First-principles data

compound	case	theory	result
first transition state for Y-O bond cleavage by F⁻ in the Y<sub>2</sub>O<sub>3</sub> cluster model Y(OH)<sub>2</sub>(H<sub>2</sub>O)-OY(OH)<sub>2</sub>(H<sub>2</sub>O) in water	3 further explicit waters, etchant at 1 mol/L, a path on which the metal first binds the new group; at this point: Y-F forms	B3LYP-D4/C-PCM	length of the Y–O bond to the leaving group 2.304 Å; magnitude of the unstable-mode frequency 110 cm-1; Y-F distance (forming bond) 2.875 Å; ∠(forming bond, bond to LG) 128 degrees
Y<sub>2</sub>O<sub>3</sub> model cluster Y(OH)<sub>2</sub>(H<sub>2</sub>O)-OY(OH)<sub>2</sub>(H<sub>2</sub>O) at the second transition state of its yttrium–oxygen bond scission by HCl in aqueous medium	3 further explicit waters, etchant at 1 mol/L, its parts already together, a path on which the metal first binds the new group; at this point: Y-O breaks	B3LYP-D4/C-PCM	length of the Y–O bond to the leaving group 3.199 Å; magnitude of the unstable-mode frequency 108 cm-1
the second transition state in the aqueous cleavage of the Y-O bond of YCl2(H2O)-OY(OH)2(H2O) (a cluster model of Y2O3) by F⁻	3 further explicit waters, etchant at 1 mol/L, a path on which the metal first binds the new group; at this point: Y-O breaks	B3LYP-D4/C-PCM	length of the Y–O bond to the leaving group 3.360 Å; magnitude of the unstable-mode frequency 88 cm-1
second intermediate species formed as H<sub>3</sub>PO<sub>4</sub> splits the yttrium–oxygen bond of Y(OH)F(H<sub>2</sub>O)-OY(OH)<sub>2</sub>(H<sub>2</sub>O) (a cluster mimicking Y<sub>2</sub>O<sub>3</sub>) in aqueous solution	3 further explicit waters, etchant at 1 mol/L, a path on which the metal first binds the new group; at this point: with the bond whole and a new group other than water on the metal	B3LYP-D4/C-PCM	length of the Y–O bond to the leaving group 2.238 Å
first intermediate in the aqueous cleavage of the Y-O bond of Y(OH)2(H2O)-OY(OH)2(H2O) (a cluster model of Y2O3) by H2O2 (keeping its O-O bond)	3 further explicit waters, etchant at 1 mol/L, a path on which the metal first binds the new group; at this point: with the bond whole and a new group other than water on the metal	B3LYP-D4/C-PCM	length of the Y–O bond to the leaving group 2.285 Å
TS2 for Y–O bond cleavage in YF<sub>2</sub>(H<sub>2</sub>O)-OY(OH)<sub>2</sub>(H<sub>2</sub>O) (Y<sub>2</sub>O<sub>3</sub> cluster model) by aqueous HF<sub>2</sub>⁻	3 further explicit waters, etchant at 1 mol/L, a path on which the metal first binds the new group; at this point: Y-F forms	B3LYP-D4/C-PCM	length of the Y–O bond to the leaving group 2.268 Å; magnitude of the unstable-mode frequency 107 cm-1; Y-F distance (forming bond) 3.231 Å; ∠(forming bond, bond to LG) 72 degrees
transition state in the aqueous cleavage of the Y-O bond of Y(OH)F(H2O)-OY(OH)2(H2O) (a cluster model of Y2O3) by OH⁻	3 further explicit waters, etchant at 1 mol/L, hydrolysis; at this point: Y-O breaks	B3LYP-D4/C-PCM	length of the Y–O bond to the leaving group 3.245 Å; magnitude of the unstable-mode frequency 112 cm-1